DFT results

Crystal, Symmetry, Functional, Result
La1 Mg1 Y4, P4/mmm, r²SCAN, volume-normalised absorption cross-section of a small spherical particle in water over 400–700 nm 19 μm²/μm³; volume-normalised absorption cross-section of a small spherical particle in water over 700–1350 nm 5.8 μm²/μm³
orthorhombic AgTaO3, Cmcm, r²SCAN, number of electrons in occupied 4d states per Ag atom 9.9; centroid of the occupied Ag 4d PDOS (E_VBM = 0) -1.36 eV; number of electrons in occupied 5d states per Ta atom 2.3; centroid of the occupied Ta 5d PDOS (E_VBM = 0) -4.68 eV; number of electrons in occupied 2p states per O atom 5.0; centroid of the occupied O 2p PDOS (E_VBM = 0) -3.23 eV
Ba1 Pd5 Sn3, Cmcm, r²SCAN, real part of the dielectric constant at a wavelength of 633 nm -6.1; imaginary part of the dielectric function at 633 nm 15
La4 S3, R-3m, r2SCAN+rVV10, Im ε_inter at ħω = 0.5 eV 65; Im ε_inter at ħω = 0.75 eV 45; Im ε_inter at ħω = 1 eV 30; Im ε_inter at ħω = 1.25 eV 18; Im ε_inter at ħω = 1.5 eV 8.0; Im ε_inter at ħω = 2 eV 4.3
Al1 B1 Ba2 Pd6, R-3m, r²SCAN, mean interband ε″ (800–2500 nm) 23
MgTe (magnesium telluride), R3m, r2SCAN+rVV10 shifted to the HSE06 gap, n⊥c (λ = 589 nm) 2.41; refractive index at 589 nm for light polarized along c 2.42
NiAs-type cobalt(II) selenide, P63/mmc, r²SCAN, ρλ along the worst axis 14.8 ×10⁻¹⁶ Ω m²; spin polarization of the current 73 %
ordered Pd3In0.5Al0.5, P4/mmm, r²SCAN, "intraband plasma frequency 5.08 eV; RMS Fermi velocity 4.50 ×10⁵ m/s; λ × ρ0 10.3 ×10⁻¹⁶ Ω m²; lowest free-carrier plasma energy 4.90 eV; ωp,max 5.17 eV; electrical resistivity times electron mean free path (ρ·λ) for transport along the best axis 10.1 ×10⁻¹⁶ Ω m²"
Na3 Pm1 Se6 Tb2, C2/m, r2SCAN+rVV10, electron effective mass along a 0.44 m₀; electron effective mass along [010] 0.44 m₀; out-of-plane (⊥ ab) electron effective mass m* 0.64 m₀
Ge1 Ta1, Immm, r²SCAN, elastic stiffness constant C44 115 GPa; elastic stiffness constant C55 77.0 GPa; elastic stiffness constant C66 56.8 GPa
yellow-phase rubidium tin iodide, Pnma, HSE06, computed direct band gap 2.68 eV; computed electronic band gap Eg with SOC included 2.43 eV; computed minimum vertical band gap in the presence of SOC 2.50 eV
Rb3La2CeTe6, C2/m, r2SCAN+rVV10, cell volume per atom 40.2 Å³/atom
RaAl2(CO3)2(OH)4·3H2O, P-1, r2SCAN+rVV10, cell volume per atom 9.0 Å³/atom
C5H5F3N2O3, P21/c, r2SCAN+rVV10, average net Bader charge per C atom 1.19 e; average net Bader charge per H atom 0.50 e; average net Bader charge per O atom -1.25 e; average net Bader charge per N atom -1.34 e; average net Bader charge per F atom -0.67 e
CsInGeCl6, P312, r2SCAN+rVV10, electron effective mass for density of states calculations 1.1 m₀; CB effective density of states at 300 K 3e+19 cm^-3; energy difference between the first and second conduction bands 0.99 eV; effective hole mass 31 m₀; effective hole mass for density of states calculations 26 m₀; valence-band effective DOS at 300 K 3.4e+21 cm^-3
Al4 Ga1 La2 Pt3, P-4m2, r²SCAN, mean Bader atomic volume of lanthanum 21.5 Å³; mean Bader atomic volume of platinum 33.0 Å³; mean Bader atomic volume of gallium 22.2 Å³; mean Bader atomic volume of aluminum 8.3 Å³